DFT results

| crystal | space group | case | theory | remark | result | experiment |
|---|---|---|---|---|---|---|
| TaNbW2(001) slab | C2/c | film thickness 6.9 Å | PBE | - | mean distance to the nearest neighbour 2.739 Å; distance between the film's outermost nuclei 4.658 Å; shortest distance between two atoms 2.701 Å | - |
| ScSbSeTe2 | Cm | tin substitutional on scandium (9-fold site), on 1 of 6 sublattice sites | LDA | doubtful | net spin moment of the cell 0.154 μB; largest spin moment on one atom 0.022 μB | - |
| BaLa2HfO6(001) slab | P21/c | film thickness 8.7 Å | WC | - | ionization energy 3.80 eV | - |
| orthorhombic platinum silicide | Pnma | - | LDA | - | density of states within about 0.2 eV of the Fermi level 0.221 states/eV per atom | - |
| hafnium dioxide | P42/nmc | - | HSE06@PBE | - | calculated band gap 6.40 eV | HfO2 (phase not stated): band gap 5.9 eV |
| GaAlN2 | P3m1 | - | PBE | - | calculated widest gap near the Fermi level 2.696 eV; calculated gap between filled and empty levels 2.696 eV | - |
| zirconium germanate(100) slab | C2/m | film thickness 5.6 Å | HSE06@PBE | - | ionization energy 7.88 eV | - |
| cadmium antimonide(010) slab | Pbca | film thickness 8.4 Å | r2SCAN | - | surface energy 0.39 J/m2 | - |
| AuZnP3 | C2/m | aluminum substitutional on zinc, Al doping level: 16.7% | PBEsol | - | lattice constant a 5.984 Å; lattice constant b 14.73 Å; lattice constant c 4.613 Å; mean distance from the doped site to its 6 nearest neighbours 2.633 Å; change in volume per atom -0.236 % | - |
| HfNiGeSi(010) slab | P21/m | film thickness 3.7 Å | PBEsol | - | density of states within about 0.2 eV of the Fermi level 0.769 states/eV per atom | - |
| MgIr2Si | Fm-3m | neutral antisite iridium on the magnesium sublattice, supercell size: 32 atoms | PBEsol | - | density of states within about 0.4 eV of the Fermi level 0.422 states/eV per atom | - |
| ReSTe | I-4m2 | neutral antisite sulfur on the rhenium sublattice, 24-atom supercell, referenced to the pure elements | PBE | - | formation energy 2.91 eV | - |
| Mg2Be4P3N(010) slab | Cm | film thickness 5.3 Å | vdW-DF-cx | - | ionization energy 4.81 eV | - |
| 4H-silicon carbide(10-10) slab | - | hydrogen-terminated film, 8.0 Å thick | PBEsol | - | ionization energy 5.00 eV | - |
| In4Sb3P | P-43m | - | PBE | doubtful | transverse speed of sound in a polycrystal 1.700 km/s; elastic Debye temperature 175.6 K | - |
| WMoS2Se2 | Cm | ultrathin sheet, 2-layer stack | TPSS | doubtful | ionization energy 5.17 eV | - |